First-principles data

Q: What does LDA give for ordered WSe1.75Te0.25 [P3m1]?
A: The computed band gap is 0.62 eV.

Task: estimate the r2SCAN result for Sn2ZrTiO6 [Pmm2].
Answer: lattice constant a 3.958 Å, lattice constant b 7.847 Å, lattice constant c 4.441 Å, density 5.689 g/cm³, mean distance to the nearest neighbour 1.997 Å and shortest distance from O to its first shell of neighbours 1.724 Å

Q: What does r2SCAN+D3(BJ) give for gamma-Si3N4 [Fd-3m] (+1.6% biaxial strain in the (110) plane)?
A: The electron effective mass is 0.38 electron masses.
When Si3N4 (amorphous) is measured, the electron mass is 0.5 m_e (film, approximate value).

Q: What does rigid-ion Morse (force field) give for ordered Sn0.25Si0.75O2 [Pmm2] (uniaxial ε_[001] = +2%, ε⊥ = 0)?
A: The energy relative to the unstrained cell is 3.518 meV/atom and the uniaxial stress, positive in tension is 4.991 GPa.

Q: What does PBEsol give for ordered Ga0.25Al0.75As [Amm2] (+3% [100] uniaxial strain) (remark: doubtful: the k-mesh, or the interpolation on it, may be too coarse)?
A: The static dielectric constant is 12.9.

Q: What does GLLB-SC give for a sheet of SnS2 (-0.8% uniaxial strain along a shortest lattice vector)?
A: The computed smallest direct gap is 3.010 eV.

Q: What does rigid-ion Morse (force field) give for Mg2SnGeO6 [R3]?
A: The elastic constant C44 is 57.79 GPa, the Poisson's ratio (Hill average) is 0.294, the longitudinal speed of sound in a polycrystal is 7.188 km/s, the transverse speed of sound in a polycrystal is 3.885 km/s and the elastic Debye temperature is 586.5 K.

Task: estimate the PBEsol result for Sr2HfPbO6 [P4/mmm] (under an applied pressure of 6 GPa).
Answer: lattice constant a 5.802 Å, lattice constant c 4.118 Å, density 7.869 g/cm³, mean distance to the nearest neighbour 2.205 Å and mean distance from the Pb site to its 6 nearest neighbours 2.078 Å

Task: estimate the PET-OMat-S (machine-learned potential) result for PbCdSeTe [R3m].
Answer: elastic constant C44 15.86 GPa, Poisson's ratio (Hill average) 0.345, longitudinal speed of sound in a polycrystal 2.994 km/s, transverse speed of sound in a polycrystal 1.458 km/s and elastic Debye temperature 158.1 K

Task: estimate the LDA result for SrCaVO4 [I4mm] (under +3% shear between [110] and [001]).
Answer: density of states within about 0.2 eV of the Fermi level 0.329 states/eV per atom, spin polarisation near the Fermi level 69.94 %, largest spin moment on one atom 0.530 μB, energy relative to the unstrained cell 2.512 meV/atom and shear stress 2.267 GPa

Task: estimate the GLLB-SC result for Zn3Sb2S2Cl8 [C2/m].
Answer: hole mass (harmonic mean over directions) 1.817 m_e

Task: estimate the mBJ result for GeC3O8 [C2] (+1% [100] uniaxial strain).
Answer: electron effective mass 1.07 electron masses

Q: What does r2SCAN give for SrHgO2 [Pnma]?
A: The computed band gap is 0.78 eV.

Q: What does PBE give for Y3Ni6Si2 [Im-3m]?
A: The magnetic moment is 0.00 μB per atom.

Task: estimate the PBEsol result for a sheet of WSeTe (+1.2% biaxial strain in its plane).
Answer: lowest optical phonon at the zone centre (negative if imaginary) 139.2 cm⁻¹

Q: What does PBEsol give for ordered InP0.5As0.5 [Cm] (+1.6% (001) biaxial strain)?
A: The longest distance from As to its first shell of neighbours is 2.663 Å and the strain normal to the (001) plane is -0.971 %.